Calculated properties

Task: estimate the HSE06 result for a freestanding sheet of ordered Zr0.25Ti0.75Se2 (remark: doubtful: it includes the strain energy of another functional's geometry).
Answer: energy of mixing from TiSe2 and ZrSe2 as such sheets 20.81 meV/atom